DFT results

compound; space group; case; method; remark; result
Ag3 Br8 Cu1; R3̄m; pressurized to 1 GPa; revTPSS; -; density of states within about 0.4 eV of the Fermi level 0.826 states/eV per atom
Ag2 Au2 Ti7 Zr1; I4mm; (001) plane strained biaxially by +2.25%; BEEF-vdW; -; density of states within about 0.4 eV of the Fermi level 0.829 states/eV per atom
MoWIr6Ge8; R3; at 16 GPa; HSE06; -; density of states within about 0.4 eV of the Fermi level 0.365 states/eV per atom
C5 Cr6; C2/m; -; PBEsol; -; "density of states within about 0.4 eV of the Fermi level 0.991 states/eV per atom; shear modulus (Hill average) 139.1 GPa; Young's modulus (Hill average) 349.8 GPa; Poisson's ratio (Hill average) 0.258; longitudinal speed of sound in a polycrystal 8.236 km/s; transverse speed of sound in a polycrystal 4.705 km/s"
B1 Co2 Fe1; Pnma; -; PBEsol; -; "density of states within about 0.4 eV of the Fermi level 0.951 states/eV per atom; spin polarisation near the Fermi level -49.89 %; largest spin moment on one atom 2.269 μB"
PuRuB4; Cmmm; +3% uniaxial strain along [010]; LDA; not the ground state; "density of states within about 0.4 eV of the Fermi level 0.922 states/eV per atom; spin polarisation near the Fermi level 67.94 %; largest spin moment on one atom 4.421 μB"
LuB12; Fm-3m; on the lattice of NpB12; r²SCAN-L; -; density of states within about 0.4 eV of the Fermi level 0.076 states/eV per atom
NbCrSe5; P21/m; -; rMGGAC; -; "density of states within about 0.4 eV of the Fermi level 0.214 states/eV per atom; spin polarisation near the Fermi level 35.09 %; largest spin moment on one atom 3.050 μB"
Co1 Cu1 Se4 Sn1; Imma; -; PBEsol; -; density of states within about 0.4 eV of the Fermi level 0.385 states/eV per atom
Y2Mo2O7; Fd-3m; -; r²SCAN; -; "density of states within about 0.4 eV of the Fermi level 0.221 states/eV per atom; spin polarisation near the Fermi level 99.97 %; largest spin moment on one atom 1.763 μB"
Ti8Si2C3N; Cm; -; TASK; -; density of states within about 0.4 eV of the Fermi level 0.407 states/eV per atom
ordered Cd₁.₅Zn₀.₅Ag; Cmmm; -; PBEsol; -; density of states within about 0.4 eV of the Fermi level 0.248 states/eV per atom
Ni1 Pd1 Pt10; C2/m; -; HSE06; -; "density of states within about 0.4 eV of the Fermi level 0.656 states/eV per atom; largest spin moment on one atom 1.420 μB"
Sc6CuAuAl4; I4/mmm; -; TASK; -; density of states within about 0.4 eV of the Fermi level 0.519 states/eV per atom
Al2 C2 Ta1 Ti3; P3̄m1; -; r²SCAN; -; density of states within about 0.4 eV of the Fermi level 0.327 states/eV per atom
Ru1 Si2; Immm; -; LDA; -; density of states within about 0.4 eV of the Fermi level 0.218 states/eV per atom